Calculated properties

Task: estimate the GGA-PBEsol result for MnCo4Al2Ga (space group Pmmm, no. 47).
Answer: near-Fermi-level density of states (DOS, window half-width ≈ 0.2 eV) 0.492 states/eV per atom, spin polarization near the Fermi level 54.82 %, Hill-averaged shear modulus GH 103.1 GPa, polycrystalline Young's modulus (Hill) 263.7 GPa, largest local spin magnetic moment μ_spin 2.773 μ_B and Voigt-Reuss-Hill Poisson ratio ν_VRH 0.279

Task: estimate the vdW-DF-cx result for HfMo2 (space group Fd-3m, no. 227) (remark: doubtful: the average over energy may be far from the value at the Fermi level itself, and can even change the other way).
Answer: near-Fermi-level density of states (DOS, window half-width ≈ 0.2 eV) 0.531 states/eV per atom